## Tl2ZnGeTe4 (space group I-42m)
a search for surface states (r²SCAN) results
remark: may differ on a face or cut of like energy; a narrow gap among heavy atoms, without spin-orbit coupling
calculated energy depth to which empty surface states extend into the bandgap: 0.00 eV
calculated extent of occupied surface states into the band gap: 0.00 eV
calculated energy range of the band gap covered by surface states: 0.00 eV

## Cd2Nb2O7 (space group Fd-3m)
HSE06 hybrid DFT results
enthalpy of formation: -2.19 eV atom⁻¹

## NbV2 (space group Fd-3m)
r2SCAN meta-GGA results
bulk modulus B: 195 GPa

## LiNi2Sn (space group Fm-3m), H interstitial (H_{i})
r2SCAN meta-GGA results
binding energy of an extra hydrogen atom to the host lattice: -0.36 eV
ΔV on adding one H atom: 4.2 Å³
M_tot(host cell + one H atom) − M_tot(host cell): 0.00 μB